Relaxed structures from a DFT study of Sn on Te's site in Mg3CdTe4 (P-43m)

They can include metastable forms and reference structures, such as a clean host or a free molecule. Learned potentials proposed many of the starting structures, and made any amorphous part.

A periodic cell (Cd6Mg18SnTe23, charge +1, net moment 1 μB), relaxed in HSE06:
48
Lattice="6.4584 -6.4584 6.4584 6.4584 -6.4584 -6.4584 6.4584 12.9167 0" pbc="T T T"
Te 8.127 1.58 -4.853
Te 11.316 -1.673 -4.811
Te 11.049 4.821 -4.768
Mg 6.314 -3.403 -3.4
Mg 12.831 3.273 -3.282
Mg 10.011 -6.743 -3.196
Mg 9.692 -0.053 -3.236
Mg 9.51 6.477 -3.169
Te 8.11 -1.885 -1.836
Te 7.985 -7.97 -1.745
Te 11.344 -4.891 -1.666
Te 5.052 1.54 -1.743
Te 11.256 1.641 -1.654
Te 17.537 1.753 -1.695
Te 11.198 8.091 -1.653
Te 14.47 -1.579 -1.625
Te 8.03 4.812 -1.564
Te 1.658 -1.183 -1.194
Mg 3.548 3.247 -0.209
Mg 16.057 -3.221 -0.061
Cd 6.628 -0.143 -0.107
Mg 15.935 3.323 -0.062
Cd 12.95 -6.511 0.015
Cd 6.415 -6.384 0.01
Mg 9.718 -3.306 -0.039
Mg 3.251 -3.16 0.033
Mg 9.71 3.236 0.019
Cd 6.415 6.495 0.014
Cd 12.881 0.095 0.06
Cd 18.705 0.587 0.532
Sn 2.03 0.934 1
Te 11.229 -8.154 1.559
Te 8.181 -4.917 1.641
Te 5.095 -1.809 1.591
Te 11.274 -1.654 1.599
Te 8.128 1.567 1.591
Te 8.043 8.168 1.594
Te 14.45 1.801 1.749
Te 11.272 4.896 1.668
Mg 13.004 -3.201 3.136
Mg 9.719 -0.015 3.224
Mg 6.515 3.181 3.203
Mg 9.57 6.482 3.194
Mg 9.768 -6.501 3.279
Mg 6.598 -3.377 3.309
Mg 12.873 3.451 3.414
Te 11.274 1.683 4.826
Te 8.163 -1.692 4.863

A periodic cell (Cd6Mg18SnTe23, net moment 2 μB), relaxed in HSE06:
48
Lattice="6.4584 -6.4584 6.4584 6.4584 -6.4584 -6.4584 6.4584 12.9167 0" pbc="T T T"
Sn 8.135 -4.89 -4.876
Te 11.38 -1.599 -4.788
Te 8.119 1.593 -4.806
Te 11.175 4.786 -4.817
Mg 9.891 -6.423 -3.204
Mg 6.311 -3.254 -3.243
Mg 9.714 -0.028 -3.214
Mg 12.891 3.268 -3.246
Mg 9.637 6.453 -3.227
Te 8.083 -7.992 -1.719
Te 8.106 -1.73 -1.705
Te 4.873 1.578 -1.674
Te 17.63 1.675 -1.703
Te 11.399 -4.812 -1.565
Te 14.574 -1.633 -1.637
Te 11.299 1.63 -1.638
Te 8.081 4.8 -1.622
Te 11.195 8.1 -1.602
Cd 6.521 -0.055 -0.054
Mg 16.064 3.265 -0.063
Cd 12.973 -6.533 0.042
Cd 6.447 -6.426 -0.014
Mg 9.705 -3.253 -0.003
Mg 16.125 -3.275 -0.021
Mg 3.166 -3.145 0.002
Cd 12.934 0.001 0
Mg 3.44 3.234 0.024
Mg 9.705 3.213 -0.001
Cd 6.479 6.499 -0.03
Cd 19.171 0.172 0.135
Te 11.208 -8.094 1.607
Te 8.1 -4.827 1.63
Te 4.889 -1.654 1.614
Te 11.296 -1.65 1.624
Te 8.119 1.586 1.617
Te 14.535 1.668 1.637
Te 11.29 4.829 1.613
Te 8.075 8.135 1.626
Mg 6.476 -3.258 3.248
Mg 12.938 -3.246 3.204
Mg 9.691 -0.047 3.236
Mg 6.524 3.206 3.225
Mg 9.655 6.454 3.171
Mg 9.631 -6.484 3.258
Mg 12.926 3.275 3.254
Te 11.275 1.627 4.789
Te 8.148 -1.719 4.877
Te 14.435 4.926 4.907

A periodic cell (Cd6Mg18SnTe23, charge -1, net moment 1 μB), relaxed in HSE06:
48
Lattice="6.4584 -6.4584 6.4584 6.4584 -6.4584 -6.4584 6.4584 12.9167 0" pbc="T T T"
Cd 6.532 -6.436 -6.289
Sn 7.915 -4.686 -4.755
Te 8.09 1.566 -4.835
Te 11.209 4.747 -4.838
Mg 9.755 -6.341 -3.442
Mg 9.71 6.462 -3.259
Mg 12.948 -3.228 -3.2
Mg 6.326 -3.097 -3.231
Mg 9.711 -0.024 -3.224
Mg 6.488 3.192 -3.242
Mg 12.899 3.27 -3.218
Te 8.133 -8 -1.741
Te 8.112 4.813 -1.655
Te 11.329 -4.855 -1.644
Te 8.109 -1.622 -1.617
Te 14.596 -1.639 -1.637
Te 4.864 1.611 -1.639
Te 11.297 1.622 -1.623
Te 17.727 1.593 -1.616
Te 11.216 8.13 -1.618
Cd 6.474 -6.424 -0.077
Mg 16.114 3.25 -0.077
Cd 12.911 -6.548 -0.006
Mg 9.698 -3.27 -0.036
Mg 16.13 -3.304 -0.014
Mg 3.185 -3.18 0.004
Cd 6.508 0.001 0.019
Cd 12.932 -0.034 -0.002
Mg 9.699 3.222 0
Cd 6.506 6.487 -0.029
Mg 3.359 3.118 0.162
Te 11.125 -8.008 1.616
Te 8.06 -4.793 1.62
Te 4.885 -1.67 1.619
Te 11.294 -1.681 1.624
Te 14.557 1.634 1.601
Te 11.296 4.848 1.587
Te 8.13 1.632 1.673
Te 4.92 4.865 1.654
Te 8.083 8.125 1.653
Mg 9.673 -0.087 3.247
Mg 12.904 3.219 3.181
Mg 9.704 6.482 3.203
Mg 9.591 -6.414 3.276
Mg 6.444 -3.257 3.29
Te 11.28 1.601 4.778
Te 14.476 4.801 4.805
Te 8.155 -1.746 4.906

A periodic cell (Cd6Mg18SnTe23, charge -2), relaxed in HSE06:
48
Lattice="6.4584 -6.4584 6.4584 6.4584 -6.4584 -6.4584 6.4584 12.9167 0" pbc="T T T"
Cd 6.716 -6.229 -6.24
Te 11.28 4.81 -4.875
Te 8.137 1.602 -4.836
Sn 8.237 -4.681 -4.668
Mg 9.627 -6.457 -3.242
Mg 6.467 -3.28 -3.245
Mg 12.832 -3.236 -3.229
Mg 9.681 -0.066 -3.221
Mg 12.872 3.266 -3.228
Mg 9.745 6.424 -3.242
Te 14.543 -1.66 -1.667
Te 4.847 1.649 -1.7
Te 8.082 4.833 -1.659
Te 11.326 -4.872 -1.571
Te 8.051 -1.586 -1.57
Te 11.269 1.613 -1.633
Te 14.551 4.743 -1.578
Te 11.217 8.095 -1.582
Cd 6.472 -6.452 -0.048
Cd 12.942 -6.531 0.031
Mg 9.668 -3.251 -0.043
Mg 3.19 -3.166 -0.002
Mg 16.161 -3.241 -0.014
Cd 6.402 0.038 0.028
Cd 12.933 -0.019 -0.024
Mg 3.162 3.178 -0.012
Mg 9.673 3.239 -0.025
Mg 16.197 3.164 -0.002
Cd 6.475 6.499 0.001
Te 11.239 -8.091 1.649
Te 8.086 -4.832 1.624
Te 4.841 -1.659 1.649
Te 11.283 -1.644 1.604
Te 14.562 1.582 1.631
Te 8.071 1.689 1.629
Te 11.273 4.823 1.606
Te 4.848 4.861 1.583
Te 8.076 8.129 1.646
Mg 9.658 -6.476 3.24
Mg 6.432 -3.268 3.236
Mg 12.943 -3.252 3.182
Mg 9.669 0.014 3.171
Mg 12.938 3.228 3.187
Mg 9.68 6.473 3.209
Te 8.097 -1.61 4.745
Te 11.286 1.629 4.772
Te 14.498 4.816 4.796
Te 11.286 8.024 4.81

A periodic cell (Cd6Mg18SnTe23, charge +2, net moment 2 μB), relaxed in HSE06:
48
Lattice="6.4584 -6.4584 6.4584 6.4584 -6.4584 -6.4584 6.4584 12.9167 0" pbc="T T T"
Sn 7.675 -4.023 -5.661
Te 8.211 1.605 -4.828
Te 11.311 4.902 -4.822
Mg 6.588 3.199 -3.262
Mg 12.878 3.22 -3.259
Mg 9.76 -0.021 -3.216
Mg 9.653 6.458 -3.221
Mg 6.227 -2.967 -3.105
Mg 10.068 -6.856 -2.838
Te 4.798 -4.799 -1.653
Te 8.184 -1.704 -1.666
Te 5 1.49 -1.733
Te 17.568 1.728 -1.7
Te 11.343 -4.805 -1.63
Te 14.558 -1.64 -1.563
Te 11.302 1.624 -1.618
Te 8.142 4.779 -1.601
Te 14.435 4.862 -1.626
Mg 3.848 3.377 -0.204
Mg 9.71 -3.279 0.043
Mg 16.21 -3.203 0.01
Cd 6.631 -0.036 0.001
Cd 12.878 -0.022 0.034
Mg 9.722 3.181 0.046
Mg 15.966 3.224 0.028
Cd 6.573 6.488 -0.016
Cd 12.831 6.505 0.041
Mg 9.656 9.692 0.001
Cd 12.914 -6.368 0.111
Te 11.15 -8.026 1.565
Te 8.073 -4.83 1.633
Te 4.871 -1.619 1.563
Te 8.103 8.133 1.646
Te 11.297 -1.716 1.688
Te 8.186 1.52 1.719
Te 14.484 1.609 1.682
Te 11.259 4.833 1.662
Te 5.005 4.858 1.709
Mg 6.399 -3.3 3.162
Mg 12.857 3.211 3.247
Mg 9.6 6.415 3.211
Mg 9.608 -6.441 3.253
Mg 9.77 -0.102 3.313
Mg 6.6 3.191 3.252
Te 14.518 4.83 4.834
Te 11.285 1.581 4.875
Te 7.977 -1.897 5.081
Cd 12.709 6.425 6.224

A periodic cell (Cd6Mg18SnTe23, charge +4), relaxed in DD-RSH-CAM:
48
Lattice="6.4584 -6.4584 6.4584 6.4584 -6.4584 -6.4584 6.4584 12.9167 0" pbc="T T T"
Te 8.187 1.592 -4.88
Te 11.367 4.797 -4.785
Sn 6.807 -3.665 -3.699
Mg 9.735 -0.041 -3.334
Mg 9.641 6.422 -3.316
Mg 12.926 3.089 -3.228
Mg 10.083 -6.859 -3.023
Te 4.874 -4.725 -1.753
Te 7.989 -1.75 -1.787
Te 4.944 1.405 -1.754
Te 11.356 -4.877 -1.71
Te 1.829 -1.696 -1.719
Mg 5.009 -1.702 -1.69
Te 11.284 1.515 -1.666
Te 8.141 4.763 -1.683
Te 14.584 4.755 -1.7
Te 14.647 -1.689 -1.63
Mg 3.616 3.432 -0.421
Mg 9.776 -3.25 -0.103
Cd 12.94 -0.104 -0.051
Mg 9.818 3.244 -0.086
Cd 6.463 6.337 -0.053
Cd 12.934 6.4 -0.089
Cd 13.027 -6.447 -0.018
Mg 16.237 -3.267 -0.02
Mg 16.128 3.15 -0.005
Cd 6.737 0.156 0.138
Mg 9.506 9.47 0.105
Te 8.089 -4.789 1.421
Te 4.908 -1.73 1.385
Te 11.299 -1.723 1.603
Te 14.563 1.569 1.56
Te 4.843 4.671 1.631
Te 11.366 4.829 1.599
Te 11.36 -8.157 1.695
Te 8.323 1.688 1.682
Te 8.052 7.904 1.689
Mg 9.557 -6.341 3.023
Mg 6.553 -3.295 3.115
Mg 13.033 -3.271 3.111
Mg 12.964 3.142 3.126
Mg 9.827 -0.041 3.243
Mg 6.597 3.202 3.221
Mg 9.757 6.386 3.239
Te 4.893 -4.773 4.772
Te 8.098 -1.684 4.753
Te 11.383 1.619 4.819
Cd 12.654 6.092 6.084

A periodic cell (Cd6Mg18SnTe23, charge +3, net moment 1 μB), relaxed in DD-RSH-CAM with forces of up to 0.18 eV/Å left:
48
Lattice="6.4584 -6.4584 6.4584 6.4584 -6.4584 -6.4584 6.4584 12.9167 0" pbc="T T T"
Te 8.187 1.575 -4.787
Te 11.228 4.799 -4.77
Te 11.155 -1.874 -4.715
Sn 8.95 -3.594 -3.912
Mg 12.899 3.215 -3.235
Mg 9.607 6.455 -3.238
Mg 9.74 0.056 -3.149
Mg 9.942 -6.553 -2.987
Mg 5.974 -2.901 -2.98
Te 4.875 1.49 -1.778
Te 8.062 -8.054 -1.701
Te 8.197 -1.803 -1.665
Te 17.66 1.685 -1.68
Te 14.576 -1.668 -1.631
Te 11.339 1.616 -1.598
Te 8.076 4.74 -1.643
Te 11.212 8.039 -1.606
Te 8.084 11.206 -1.646
Te 11.446 -4.834 -1.512
Mg 3.733 3.66 -0.669
Cd 6.593 6.602 -0.223
Mg 16.135 -3.25 0.017
Cd 12.93 -0.074 0.017
Mg 9.745 3.233 -0.018
Mg 16.009 3.198 -0.036
Cd 12.892 6.407 0.004
Mg 9.602 9.604 0.041
Cd 13.026 -6.532 0.136
Mg 9.785 -3.337 0.122
Cd 6.35 0.038 0.101
Te 11.128 -8.051 1.543
Te 8.128 1.594 1.539
Te 8.027 -4.827 1.599
Te 4.757 -1.665 1.61
Te 14.513 1.607 1.631
Te 11.273 4.808 1.649
Te 11.298 -1.675 1.686
Te 8.023 8.031 1.668
Mg 9.529 -6.473 3.172
Mg 6.42 -3.27 3.173
Mg 12.978 -3.295 3.156
Mg 9.648 -0.022 3.162
Mg 12.875 3.168 3.197
Mg 9.662 6.419 3.208
Mg 6.609 3.11 3.272
Te 8.02 -1.633 4.747
Te 11.194 1.603 4.797
Cd 12.491 6.087 6.074

A periodic cell (Cd6Mg18SnTe23, charge +2), relaxed in DD-RSH-CAM with forces of up to 0.17 eV/Å left:
48
Lattice="6.4584 -6.4584 6.4584 6.4584 -6.4584 -6.4584 6.4584 12.9167 0" pbc="T T T"
Sn 7.591 -6.733 -5.324
Te 8.179 1.692 -4.864
Te 11.486 4.938 -4.878
Te 11.35 -1.663 -4.786
Mg 9.733 0.029 -3.282
Mg 9.724 6.42 -3.26
Mg 9.795 -6.945 -3.158
Mg 12.939 -3.295 -3.176
Mg 12.875 3.165 -3.191
Mg 6.212 -2.983 -2.951
Te 11.014 -11.013 -1.852
Te 11.189 -4.952 -1.761
Te 8.21 -1.675 -1.693
Te 4.925 1.57 -1.69
Te 14.509 -1.651 -1.558
Te 11.269 1.596 -1.599
Te 8.157 4.79 -1.648
Te 11.288 8.029 -1.63
Te 14.37 4.834 -1.544
Te 1.597 -1.519 -1.443
Mg 3.601 3.472 -0.286
Mg 16.262 -3.175 -0.054
Cd 12.94 -6.321 -0.006
Mg 9.735 -3.32 -0.029
Cd 6.656 0.047 -0.044
Mg 9.736 3.233 0.031
Mg 15.943 3.243 0.015
Cd 6.533 6.434 -0.013
Mg 9.695 9.622 -0.019
Cd 12.929 -10.771 0.13
Cd 12.907 0.024 0.091
Cd 12.864 6.502 0.163
Te 4.955 -1.66 1.435
Te 11.294 -8.124 1.552
Te 11.261 -1.698 1.636
Te 8.084 8.103 1.639
Te 8.168 -4.849 1.675
Te 8.155 1.638 1.685
Te 11.268 4.813 1.732
Te 14.525 1.667 1.765
Mg 6.443 -3.237 3.095
Mg 12.979 -3.213 3.188
Mg 9.685 -0.072 3.228
Mg 9.584 6.392 3.242
Mg 9.687 -6.498 3.283
Mg 12.863 3.246 3.37
Te 11.268 1.545 4.85
Te 8.004 -1.73 4.888

A periodic cell (Cd6Mg18SnTe23, charge +1, net moment 1 μB), relaxed in DD-RSH-CAM:
48
Lattice="6.4584 -6.4584 6.4584 6.4584 -6.4584 -6.4584 6.4584 12.9167 0" pbc="T T T"
Te 8.131 1.585 -4.851
Te 11.313 -1.677 -4.808
Te 11.044 4.814 -4.762
Mg 6.311 -3.395 -3.392
Mg 12.831 3.272 -3.28
Mg 10.017 -6.746 -3.192
Mg 9.693 -0.052 -3.238
Mg 9.508 6.475 -3.168
Te 8.117 -1.887 -1.839
Te 7.99 -7.974 -1.749
Te 11.343 -4.886 -1.668
Te 5.05 1.545 -1.748
Te 11.251 1.644 -1.658
Te 17.531 1.759 -1.703
Te 11.191 8.095 -1.658
Te 14.473 -1.584 -1.63
Te 8.031 4.807 -1.567
Te 1.663 -1.181 -1.192
Mg 3.554 3.251 -0.213
Mg 16.057 -3.222 -0.061
Cd 6.627 -0.142 -0.106
Mg 15.934 3.323 -0.062
Cd 12.952 -6.511 0.015
Cd 6.415 -6.384 0.009
Mg 9.718 -3.307 -0.038
Mg 3.25 -3.16 0.035
Mg 9.709 3.236 0.02
Cd 6.415 6.495 0.014
Cd 12.882 0.094 0.06
Cd 18.694 0.579 0.524
Sn 2.038 0.933 0.999
Te 11.223 -8.157 1.564
Te 8.185 -4.914 1.645
Te 5.092 -1.814 1.594
Te 11.27 -1.658 1.602
Te 8.132 1.572 1.595
Te 8.046 8.171 1.599
Te 11.268 4.892 1.672
Te 14.455 1.806 1.754
Mg 13.003 -3.201 3.135
Mg 9.719 -0.015 3.223
Mg 6.514 3.181 3.202
Mg 9.569 6.481 3.194
Mg 9.768 -6.499 3.279
Mg 6.598 -3.376 3.307
Mg 12.872 3.452 3.415
Te 11.27 1.687 4.822
Te 8.168 -1.696 4.859

A periodic cell (Cd6Mg18SnTe23, net moment 2 μB), relaxed in DD-RSH-CAM:
48
Lattice="6.4584 -6.4584 6.4584 6.4584 -6.4584 -6.4584 6.4584 12.9167 0" pbc="T T T"
Sn 8.142 -4.886 -4.871
Te 11.376 -1.599 -4.786
Te 8.125 1.598 -4.806
Te 11.177 4.783 -4.807
Mg 9.904 -6.441 -3.194
Mg 6.294 -3.236 -3.228
Mg 9.717 -0.022 -3.214
Mg 12.894 3.265 -3.245
Mg 9.632 6.453 -3.23
Te 8.085 -7.999 -1.716
Te 8.11 -1.731 -1.708
Te 4.878 1.579 -1.678
Te 17.63 1.68 -1.704
Te 11.399 -4.811 -1.569
Te 14.572 -1.633 -1.64
Te 11.297 1.636 -1.636
Te 8.079 4.799 -1.626
Te 11.19 8.096 -1.606
Cd 6.524 -0.053 -0.05
Mg 16.062 3.265 -0.06
Cd 12.975 -6.529 0.043
Cd 6.445 -6.429 -0.016
Mg 9.706 -3.256 -0.003
Mg 16.127 -3.27 -0.022
Mg 3.168 -3.151 0.001
Cd 12.93 0.001 0.001
Mg 3.452 3.243 0.008
Mg 9.701 3.216 -0.002
Cd 6.48 6.499 -0.028
Cd 19.159 0.152 0.118
Te 11.202 -8.092 1.608
Te 8.101 -4.827 1.63
Te 4.893 -1.663 1.612
Te 11.29 -1.653 1.627
Te 8.123 1.591 1.622
Te 14.532 1.672 1.639
Te 11.282 4.828 1.616
Te 8.076 8.135 1.627
Mg 6.479 -3.26 3.248
Mg 12.938 -3.247 3.203
Mg 9.691 -0.047 3.238
Mg 6.524 3.21 3.225
Mg 9.654 6.455 3.174
Mg 9.631 -6.479 3.259
Mg 12.918 3.274 3.254
Te 11.272 1.629 4.792
Te 8.148 -1.717 4.872
Te 14.448 4.917 4.898

A periodic cell (Cd6Mg18SnTe23, charge -1, net moment 1 μB), relaxed in DD-RSH-CAM:
48
Lattice="6.4584 -6.4584 6.4584 6.4584 -6.4584 -6.4584 6.4584 12.9167 0" pbc="T T T"
Cd 6.52 -6.441 -6.294
Sn 7.932 -4.691 -4.758
Te 11.375 -1.59 -4.799
Te 8.094 1.576 -4.833
Te 11.203 4.741 -4.826
Mg 9.766 -6.351 -3.429
Mg 9.705 6.463 -3.259
Mg 12.947 -3.229 -3.205
Mg 6.331 -3.106 -3.226
Mg 9.707 -0.02 -3.221
Mg 6.483 3.195 -3.245
Mg 12.901 3.266 -3.22
Te 8.132 -8.011 -1.74
Te 8.109 4.81 -1.656
Te 11.329 -4.845 -1.642
Te 8.109 -1.615 -1.613
Te 14.591 -1.643 -1.641
Te 4.862 1.612 -1.645
Te 11.295 1.628 -1.624
Te 17.716 1.601 -1.629
Te 11.209 8.124 -1.616
Cd 6.476 -6.427 -0.075
Mg 16.117 3.253 -0.076
Cd 12.916 -6.543 -0.006
Mg 9.694 -3.266 -0.034
Mg 16.133 -3.298 -0.016
Mg 3.185 -3.186 0.003
Cd 6.504 0.005 0.018
Cd 12.929 -0.031 -0.004
Mg 9.696 3.222 0.001
Cd 6.505 6.487 -0.027
Mg 3.364 3.127 0.153
Te 11.133 -8.013 1.618
Te 8.065 -4.793 1.625
Te 4.884 -1.674 1.618
Te 11.289 -1.678 1.625
Te 14.554 1.637 1.599
Te 11.293 4.842 1.592
Te 8.132 1.631 1.673
Te 8.085 8.121 1.652
Mg 9.673 -0.084 3.25
Mg 12.906 3.22 3.186
Mg 9.703 6.476 3.204
Mg 9.598 -6.419 3.271
Mg 6.447 -3.256 3.288
Te 11.279 1.602 4.78
Te 14.487 4.8 4.803
Te 8.155 -1.739 4.897

A periodic cell (Cd6Mg18SnTe23, charge -2), relaxed in DD-RSH-CAM:
48
Lattice="6.4584 -6.4584 6.4584 6.4584 -6.4584 -6.4584 6.4584 12.9167 0" pbc="T T T"
Cd 6.709 -6.236 -6.245
Te 11.273 4.804 -4.87
Te 8.14 1.608 -4.833
Sn 8.236 -4.681 -4.668
Mg 9.632 -6.46 -3.238
Mg 6.462 -3.276 -3.241
Mg 12.833 -3.236 -3.23
Mg 9.681 -0.065 -3.222
Mg 12.873 3.265 -3.228
Mg 9.743 6.425 -3.242
Te 14.545 -1.663 -1.671
Te 4.846 1.653 -1.706
Te 8.086 4.828 -1.663
Te 11.327 -4.866 -1.571
Te 8.056 -1.586 -1.57
Te 11.265 1.617 -1.636
Te 14.555 4.737 -1.581
Te 11.21 8.098 -1.584
Cd 6.472 -6.451 -0.049
Cd 12.944 -6.532 0.032
Mg 9.669 -3.251 -0.042
Mg 3.189 -3.167 0
Mg 16.161 -3.242 -0.016
Cd 6.402 0.039 0.029
Cd 12.933 -0.019 -0.025
Mg 3.167 3.183 -0.015
Mg 9.673 3.239 -0.025
Mg 16.196 3.163 0
Cd 6.476 6.499 -0.001
Te 8.09 -4.829 1.627
Te 11.28 -1.646 1.607
Te 14.565 1.586 1.635
Te 8.075 1.692 1.632
Te 11.269 4.82 1.609
Te 4.849 4.862 1.589
Te 11.233 -8.093 1.652
Te 4.839 -1.666 1.653
Te 8.079 8.131 1.65
Mg 9.658 -6.474 3.239
Mg 6.433 -3.268 3.236
Mg 12.942 -3.25 3.18
Mg 9.67 0.015 3.17
Mg 12.936 3.228 3.187
Mg 9.678 6.471 3.209
Te 8.102 -1.612 4.739
Te 11.281 1.633 4.769
Te 14.503 4.81 4.79
Te 11.28 8.029 4.804

A periodic cell (Cd6Mg18SnTe23, charge +2, net moment 2 μB), relaxed in DD-RSH-CAM:
48
Lattice="6.4584 -6.4584 6.4584 6.4584 -6.4584 -6.4584 6.4584 12.9167 0" pbc="T T T"
Sn 7.676 -4.006 -5.66
Te 8.215 1.609 -4.824
Te 11.304 4.895 -4.817
Mg 6.589 3.2 -3.264
Mg 12.879 3.219 -3.258
Mg 9.761 -0.02 -3.216
Mg 9.652 6.457 -3.221
Mg 6.221 -2.963 -3.098
Mg 10.068 -6.857 -2.839
Te 8.188 -1.708 -1.671
Te 4.998 1.495 -1.738
Te 17.566 1.731 -1.702
Te 11.25 8.121 -1.655
Te 11.338 -4.803 -1.635
Te 14.562 -1.645 -1.568
Te 11.298 1.628 -1.622
Te 8.145 4.774 -1.604
Te 14.441 4.857 -1.629
Mg 3.854 3.38 -0.208
Mg 9.71 -3.28 0.042
Mg 16.209 -3.204 0.01
Cd 6.631 -0.036 0.001
Cd 12.878 -0.023 0.034
Mg 9.722 3.181 0.046
Mg 15.968 3.222 0.029
Cd 6.573 6.489 -0.016
Cd 12.832 6.504 0.042
Mg 9.655 9.692 0.002
Cd 12.916 -6.367 0.111
Te 11.148 -8.03 1.568
Te 8.077 -4.826 1.638
Te 4.869 -1.624 1.568
Te 11.292 -1.721 1.693
Te 8.188 1.526 1.722
Te 14.488 1.613 1.685
Te 11.254 4.829 1.667
Te 5.001 4.853 1.712
Te 8.107 8.137 1.651
Mg 6.399 -3.302 3.163
Mg 12.858 3.211 3.247
Mg 9.6 6.416 3.212
Mg 9.609 -6.442 3.252
Mg 9.771 -0.098 3.311
Mg 6.6 3.19 3.252
Te 14.524 4.825 4.828
Te 11.281 1.585 4.871
Te 7.983 -1.902 5.077
Cd 12.705 6.415 6.222

A periodic cell (Cd6Mg18SnTe23, charge +3, net moment 1 μB), relaxed in r2SCAN+rVV10:
48
Lattice="6.4584 -6.4584 6.4584 6.4584 -6.4584 -6.4584 6.4584 12.9167 0" pbc="T T T"
Te 8.172 1.609 -4.767
Te 11.26 4.818 -4.776
Te 11.26 -1.824 -4.739
Sn 8.959 -3.598 -3.996
Mg 9.771 0.061 -3.201
Mg 12.907 3.221 -3.224
Mg 9.611 6.454 -3.249
Mg 9.954 -6.541 -3.011
Mg 5.853 -2.835 -2.825
Te 11.238 -11.223 -1.666
Te 8.087 -8.055 -1.702
Te 8.196 -1.802 -1.734
Te 4.826 1.527 -1.733
Te 8.121 11.217 -1.653
Te 14.605 -1.664 -1.635
Te 11.342 1.615 -1.604
Te 8.088 4.745 -1.647
Te 11.201 7.987 -1.563
Te 11.47 -4.845 -1.509
Mg 3.51 3.565 -0.507
Cd 6.548 6.52 -0.17
Mg 16.148 -3.242 0.031
Cd 12.953 -0.069 -0.016
Mg 9.764 3.247 -0.023
Mg 16.038 3.203 -0.026
Cd 12.925 6.385 0.019
Cd 13.062 -6.518 0.139
Mg 9.784 -3.33 0.09
Cd 6.357 0.075 0.099
Mg 9.562 9.564 0.053
Te 11.18 -8.052 1.546
Te 8.16 1.59 1.533
Te 8.029 -4.808 1.587
Te 4.751 -1.661 1.565
Te 11.313 -1.66 1.636
Te 14.52 1.605 1.613
Te 11.306 4.803 1.66
Te 8.002 7.998 1.687
Mg 9.553 -6.451 3.142
Mg 12.935 -3.27 3.186
Mg 6.407 -3.244 3.156
Mg 9.715 -0.009 3.16
Mg 12.909 3.158 3.215
Mg 9.694 6.43 3.216
Mg 6.633 3.106 3.278
Te 8.001 -1.581 4.697
Te 11.229 1.608 4.827
Cd 12.531 6.09 6.065

A periodic cell (Cd6Mg18SnTe23, charge +3, net moment 1 μB), relaxed in r2SCAN+rVV10:
48
Lattice="6.4584 -6.4584 6.4584 6.4584 -6.4584 -6.4584 6.4584 12.9167 0" pbc="T T T"
Te 11.244 4.796 -4.787
Sn 8.908 -3.973 -3.601
Mg 9.755 0.138 -3.365
Mg 9.582 6.413 -3.27
Mg 12.888 3.185 -3.246
Mg 10.116 -7.064 -2.852
Mg 5.958 -2.96 -2.893
Te 11.212 -4.728 -1.844
Te 8.17 -1.649 -1.814
Te 11.254 -11.201 -1.665
Te 14.585 -1.626 -1.658
Te 4.765 1.611 -1.655
Te 11.261 1.641 -1.642
Te 8.081 4.774 -1.636
Te 14.466 4.777 -1.606
Te 11.147 7.991 -1.596
Cd 12.908 -0.017 -0.084
Mg 3.45 3.457 -0.069
Cd 6.559 6.568 -0.133
Mg 9.707 -3.181 0.034
Mg 16.135 -3.226 -0.027
Mg 16.021 3.142 0.021
Mg 9.736 3.267 -0.015
Cd 12.883 6.464 0.013
Mg 9.584 9.629 0.007
Cd 13.014 -6.543 0.071
Cd 6.377 0.161 0.086
Te 11.194 -8.072 1.54
Te 8.121 -4.829 1.535
Te 4.912 -1.748 1.508
Te 14.48 -4.767 1.592
Te 11.298 -1.628 1.603
Te 8.184 1.592 1.592
Te 14.474 1.581 1.628
Te 11.29 4.852 1.643
Te 4.965 4.965 1.608
Te 8.068 8.093 1.661
Mg 6.614 3.301 3.093
Mg 9.625 -6.436 3.175
Mg 6.532 -3.318 3.173
Mg 12.872 -3.207 3.237
Mg 9.729 -0.034 3.233
Mg 12.886 3.208 3.19
Mg 9.681 6.476 3.2
Te 8.113 -8.107 4.779
Te 8.07 -1.664 4.806
Te 11.256 1.652 4.803
Cd 12.509 6.092 6.074

A periodic cell (Cd6Mg18SnTe23, charge -1, net moment 1 μB), relaxed in r2SCAN+rVV10:
48
Lattice="6.4584 -6.4584 6.4584 6.4584 -6.4584 -6.4584 6.4584 12.9167 0" pbc="T T T"
Sn 8.162 -4.696 -4.954
Te 11.272 4.8 -4.879
Te 8.103 1.59 -4.84
Mg 6.505 3.219 -3.257
Mg 9.74 6.451 -3.263
Mg 12.862 -3.245 -3.232
Mg 9.691 -0.028 -3.224
Mg 12.892 3.253 -3.246
Mg 9.48 -6.347 -3.125
Mg 6.602 -3.337 -3.09
Te 14.532 -1.664 -1.657
Te 4.846 1.652 -1.699
Te 8.107 4.849 -1.666
Te 11.276 -4.836 -1.581
Te 11.277 1.633 -1.64
Te 14.529 4.759 -1.557
Te 11.265 8.071 -1.575
Te 8.101 -1.575 -1.533
Mg 3.222 3.321 -0.117
Mg 9.763 -9.729 0.006
Cd 12.897 -6.526 0.025
Mg 16.13 -3.254 -0.008
Mg 3.222 -3.178 -0.007
Mg 9.693 -3.227 0.035
Cd 6.381 0.036 0.04
Cd 12.926 -0.006 -0.026
Mg 9.681 3.25 -0.029
Cd 12.91 6.434 0.039
Cd 6.494 6.48 0.004
Cd 0.181 0.046 0.077
Te 11.308 -1.622 1.641
Te 14.569 1.607 1.61
Te 8.076 1.685 1.609
Te 4.846 4.853 1.602
Te 8.102 8.128 1.637
Te 11.354 -8.187 1.703
Te 8.082 -4.824 1.66
Te 4.709 -1.537 1.687
Te 11.25 4.804 1.653
Mg 9.702 -6.5 3.217
Mg 6.372 -3.215 3.199
Mg 9.68 0.044 3.17
Mg 12.91 3.184 3.196
Mg 9.665 6.468 3.234
Te 8.048 -1.565 4.704
Te 14.537 4.763 4.746
Te 11.276 1.617 4.811
Te 11.291 8.041 4.802
